Calculated properties

We ran rev-vdW-DF2 on the reaction CH3N* → CH3* + N* on Si-terminated MnP-type RhSi(011) (axes b < a < c) and found that its C-N separation at the saddle point for the dissociating bond is 2.04 Å, its imaginary frequency of the transition state (magnitude, rigid slab) is 456 cm^-1, its net QTAIM charge on the adsorbate in the transition state is -1.16 e and its zero-point energy contribution to the forward activation barrier is -0.08 eV.
We ran rev-vdW-DF2 on the elementary step CH<sub>3</sub>NH* + * → CH<sub>3</sub>* + NH* on Ru(0001) and found that its C-N separation at the saddle point for the dissociating bond is 1.90 Å, its imaginary frequency of the transition state (magnitude, rigid slab) is 615 cm^-1, its net QTAIM charge on the adsorbate in the transition state is -0.45 e and its zero-point energy contribution to the forward activation barrier is -0.11 eV.
When the reaction CH2N* → CH2* + N* on Al/Rh-terminated RhAl(110) is calculated with rev-vdW-DF2, the C-N separation at the saddle point for the dissociating bond is 2.21 Å, the imaginary frequency of the transition state (magnitude, rigid slab) is 285 cm^-1, the net QTAIM charge on the adsorbate in the transition state is -1.72 e and the zero-point energy contribution to the forward activation barrier is -0.11 eV.
We ran rev-vdW-DF2 on the splitting of surface-bound CH<sub>3</sub>N into surface-bound CH<sub>3</sub> and one nitrogen adatom on the hafnium/nitrogen-terminated (100) face of HfN (remark: the program warned about an electronic state) and found that its C-N separation at the saddle point for the dissociating bond is 2.12 Å, its imaginary frequency of the transition state (magnitude, rigid slab) is 510 cm^-1, its net QTAIM charge on the adsorbate in the transition state is -1.37 e and its zero-point energy contribution to the forward activation barrier is -0.12 eV.